[HSE] MoS3, 2D form, +0.75% uniaxial strain along a shortest lattice vector (remark: doubtful: the cells may differ in a second way, such as a distortion that only some of them made, so their differences needn't come from the stated change): ionization potential (IP) = 7.12 eV
[PET-OMat-S (machine-learned potential)] Ga4SbAs3 [P3m1]: V/N = 25.4 A^3/atom
[PET-OMat-S (machine-learned potential)] MnFeSb [P-62m, No. 189] (remark: without LO-TO splitting): ω_max(Γ) = 264 cm⁻¹
[r²SCAN+rVV10] Rb4Pd3Ni3S8 [C2]: theoretical direct band gap = 1.226 eV
[DFT-LDA] TaSn3Se8 [P2/m], +1% biaxial strain in the (010) plane, other dimensions held: average DOS within approximately ±0.4 eV of the Fermi level = 0.238 states/eV per atom
[WC] ordered Sn0.5Si0.5O2 [Cmmm, No. 65]: theoretical direct band gap = 2.048 eV
[GGA-PBE] Mg2OS [P-6m2, No. 187], at 10 GPa: V/N = 12.6 A^3/atom
[DFT-LDA] HfSiCSn [P3m1] (remark: doubtful: it includes the strain energy of another functional's geometry): E_f = 0.61 eV atom⁻¹
[HSE06@PBE] GaSe, 2D form, -0.5% uniaxial strain along a shortest lattice vector: theoretical bandgap energy = 2.64 eV
[GGA-PBE] ordered Hf0.5Ti0.5Si [Pmn21, No. 31]: E_f = -0.78 eV atom⁻¹
[GW (G0W0 from PBE)] NaLiO [P63/mmc]: theoretical bandgap energy = 5.85 eV
[LAK] MoVP2Br2 [P-6m2, No. 187]: average DOS within approximately ±0.2 eV of the Fermi level = 0.933 states/eV per atom
[GGA-PBEsol] ordered Hf0.5Zr0.5O2 [Cmmm, No. 65], +1.5% biaxial strain in the (001) plane: hole conductivity effective mass (directional harmonic mean) = 2.194 m₀
[GFN1-xTB (tight binding)] ordered Ge0.375Si0.625 [P3m1, No. 156]: V/N = 22.8 A^3/atom
[GGA-PBEsol] Hg2CdTe3 [P3m1, No. 156]: theoretical bandgap energy = 0.00 eV
[PET-OMat-S (machine-learned potential)] TaV2N3 [P-6m2, No. 187] (remark: without LO-TO splitting): ω_max(Γ) = 642 cm⁻¹